Calculated properties

compound; space group; case; method; remark; result; measured
Y3Rh; Pnma; -; DFT (r2SCAN); -; E_form -0.55 eV/atom; -
Hg5Se3Te2; Imm2, No. 44; (100) facet, film thickness 8.9 Å; r²SCAN+D4; doubtful: the cells may differ in a second way, such as a distortion that only some of them made, so their differences needn't come from the stated change; γ_surf 0.22 J m-2; -
CaCsSbCl6; P312, No. 149; (11-20) facet, film thickness 14.0 Å; hybrid DFT (HSE06); -; ionization potential 7.24 eV; -
Cu4RhNb; F-43m, No. 216; Fe replacing Rh (FeRh), 1/4 substitution; DFT (r2SCAN); -; "unit-cell edge length a 6.729 angstrom; ⟨d⟩ from the doped site to its 16 NNs 2.816 angstrom; volumetric strain based on volume per atom 0.084 %"; -
silver antimony disulfide; P2/c, No. 13; (100) facet, film thickness 9.8 Å; DFT (LDA); doubtful: it includes the strain energy of another functional's geometry; γ_surf 0.35 J m-2; -
Ca2LaCu; P4mm; (110) surface, 7.6 Å film; vdW-DF3-opt1; -; vacuum work function 3.00 eV; -
ZrTiCrN3; I4mm, No. 107; B replacing N (BN) (next to 4 Cr, 1 Ti and 1 Zr), 1/15 substitution; PET-OMat-S (machine-learned potential); -; energy of substitution 1.52 eV; -
PbCdNaKS4; C2, No. 5; -; DFT (PBEsol); doubtful: it relaxed to a cell whose proportions differ from the given one's by over 8%; median ħω of optical transitions 4.793 eV; -
Au4Ba3; Immm, No. 71; (010) facet, film thickness 11.7 Å; DFT (LDA); -; vacuum work function 2.17 eV; -
Co3Ga2Ge; Cmmm; As substituting for Ge, 1 in 4; DFT (PBEsol); -; "unit-cell edge length a 4.036 angstrom; b lattice parameter 12.14 angstrom; length of lattice vector c 2.855 angstrom; ⟨d⟩ from the doped site to its 8 NNs 2.416 angstrom; volumetric strain based on volume per atom 0.569 %"; -
MgAu6Ag; P-6m2; -; DFT (r2SCAN); -; mean density of states in a window of roughly ±0.4 eV centred on EF 0.289 states/eV per atom; -
TiW2MoAl12; Pmm2; neutral Al vacancy (site 1 of 8), 32-atom cell, from the pure elements; PET-OMat-S (machine-learned potential); -; formation energy E_f 0.88 eV; -
Pt2SSe3; -; neutral Se vacancy (VSe) (site 2 of 6) in a sheet, 36-atom supercell; hybrid DFT (HSE06); -; "vertical height h between the lowest and highest atoms 2.750 angstrom; average outward movement of the atoms coordinating the defect site -0.028 angstrom; largest displacement magnitude among host-lattice atoms 0.120 angstrom"; -
Nb4C2SiGe; P-6m2, No. 187; (11-20) facet, film thickness 6.4 Å; HISS; doubtful; mean density of states in a window of roughly ±0.2 eV centred on EF 0.395 states/eV per atom; -
MgSc4PtCu2; R-3m; (10-10) surface, 4.0 Å film; DFT (r2SCAN); -; vacuum work function 3.21 eV; -
Ga9Ni2Sr; P6/mmm, No. 191; In replacing Ga (InGa) (2-fold site), 1/18 substitution; DFT (r2SCAN); -; "unit-cell edge length a 7.927 angstrom; length of lattice vector c 3.935 angstrom; volumetric strain based on volume per atom 2.698 %"; -
Na4Cd4P2BiSb; Pm; -; DFT (r2SCAN); -; ΔE_mix vs. R3m Na2Cd2PSb and R3m Na2Cd2PBi 0.647 meV per atom; -
InCu2Pt3; Cmmm, No. 65; (010) facet, film thickness 12.1 Å; DFT (r2SCAN); -; "mean nearest-neighbour (NN) spacing 2.616 angstrom; geometric slab thickness excluding atomic radii 10.45 angstrom; minimum interatomic distance 2.558 angstrom"; -
rubidium indium molybdate; P-3m1, No. 164; S replacing O (SO) (1-fold site), 1/24 substitution; DFT (LDA); doubtful: it includes the strain energy of another functional's geometry; energy of substitution 2.15 eV; -
Nb2Ta2As3P5; P1, No. 1; -; SCAN; doubtful: it includes the strain energy of another functional's geometry; ΔE_mix vs. Cm TaNbAs4 and Cm TaNbP4 15.12 meV per atom; -
BaH2TeO2F4; Pmn2_1, No. 31; (100) facet, film thickness 8.2 Å; PBEsol+D3(BJ); doubtful: it includes the strain energy of another functional's geometry; γ_surf 0.34 J m-2; -
VZnAgO4; I-4, No. 82; -; DFT (PBEsol); -; E_form -1.63 eV/atom; -
In3YMg2; C2/m, No. 12; Sn replacing In (SnIn) (next to 4 In, 4 Mg and 4 Y), 1/18 substitution; DFT (r2SCAN); -; mean density of states in a window of roughly ±0.4 eV centred on EF 0.372 states/eV per atom; -
orthorhombic vanadia; Pmmn, No. 59; Au replacing vanadium (Au_V), 1/8 substitution; r²SCAN+rVV10; -; "calculated largest eigenvalue gap in the neighborhood of the Fermi level 0.886 eV; calculated energy gap between occupied and unoccupied states 0.263 eV"; undoped V2O5 (Pmmn): band gap 2.2 eV (indirect)
Al5RhRu4; P4/m, No. 83; (110) facet, film thickness 9.4 Å; DFT (r2SCAN); -; vacuum work function 4.17 eV; -
chalcopyrite copper gallium ditelluride; I-42d, No. 122; Bi replacing Ga (BiGa), 1/8 substitution; r²SCAN+SOC; doubtful: it includes the strain energy of another functional's geometry; energy of substitution 1.70 eV; -
ZnAl2O4 spinel; Fd-3m; Se substituting for O, 1 in 16; AM05; -; "calculated largest eigenvalue gap in the neighborhood of the Fermi level 2.265 eV; calculated energy gap between occupied and unoccupied states 2.265 eV"; -
Cs2P2MnSe6; P2_1/c, No. 14; As replacing Se (AsSe) (site 2 of 3), 4.17% As substitution; r²SCAN+rVV10; -; "total magnetic moment per cell 19 Bohr magnetons; highest spin moment of any atom 4.545 Bohr magnetons"; -
Sn4Zr5; P6_3/mcm, No. 193; Ti replacing Zr (TiZr) (7-fold site), 1/20 substitution; DFT (r2SCAN); -; "unit-cell edge length a 8.788 angstrom; length of lattice vector c 5.963 angstrom; ⟨d⟩ from the doped site to its 7 NNs 2.950 angstrom; volumetric strain based on volume per atom -0.676 %"; -
CuLi5O4; P-1, No. 2; (100) facet, film thickness 13.2 Å; PBEsol+U+D3(BJ); -; electron affinity (EA) 3.32 eV; -
YScCSe; R3m; (11-20) surface, 5.4 Å film; DFT (LDA); -; ionization potential 3.65 eV; -
Ag2Pd5Nb; I4/mmm, No. 139; Pt replacing Pd (PtPd) (next to 4 Ag, 2 Nb and 6 Pd), 1/20 substitution; optB88-vdW; -; mean density of states in a window of roughly ±0.4 eV centred on EF 0.497 states/eV per atom; -